First-principles data

Crystal	Symmetry	Case	expt.	Theory	Remark	Result
Ti4Cr4C3N	I4mm	-	-	MACE-MPA-0 (machine-learned potential)	without LO-TO splitting	highest zone-center phonon frequency 607 cm-1
PbSnS<sub>2</sub>	R-3m	biaxial ε<sub>∥</sub> = +0.5%, (0001) plane	unstrained PbSnS2 (Pnma): optical gap 1.05 eV	r²SCAN	doubtful: the gap is so narrow that the bands may be crossed or inverted	computed band gap 0.0 eV
NiAs-type ScTe	-	-	-	PET-OMAD-S (machine-learned potential)	-	formation energy -1.2 eV/atom
MgZnGa	I4mm	-	-	MACE-MPA-0 (machine-learned potential)	-	volume 18 Å³/atom